Simulation summary

At the r²SCAN level, the (0 1 1) LuZr2NiPt2Sn2Bi surface (#20) (NM calculation) shows a surface energy σ of 1.68 J m⁻².
At the G0W0 with the Bethe-Salpeter equation (from r2SCAN) level, TiSnO4 (#13) shows a lowest direct exciton energy (G0W0+BSE) of 4.19 eV and a calculated electron–hole binding energy counted in the optical gap E_opt of 0.64 eV.
According to r²SCAN, L12 Pd3Au (#221) has a shear elastic modulus of 48 GPa and a Young's modulus of elasticity of 133 GPa.
According to r2SCAN+rVV10, SrAg2SiS4 (I222) has a ρ_calc of 4.43 g/cm^3, an E_compound − E_competing phases of -14 meV atom⁻¹ and an E_coh of 4.20 eV/atom. Experimentally, SrAg2SiS4 (tetragonal, I-42m) has a density of 4.379 g/cm³ (X-ray density).
According to HSE06, stannite CuZn2InSe4 has a volume per atom of 24.0 Å³ per atom.
At the G₀W₀@r2SCAN (with r2SCAN's spin-orbit coupling added) level, HfGeO4 (#141) shows a calculated lowest direct G₀W₀ quasiparticle gap including SOC of 6.95 eV and a calculated E_g,dir − E_g (G0W0+SOC) of 0.00 eV.
At the r²SCAN level, B33 HfPt shows a ρ_calc of 16.63 g/cm^3, an E_coh of 7.24 eV/atom and a density of states at the Fermi level of 0.399 per eV per atom.
At the r²SCAN level, CsRaBiTeO6 (#131) shows a calculated band-gap energy of 1.63 eV.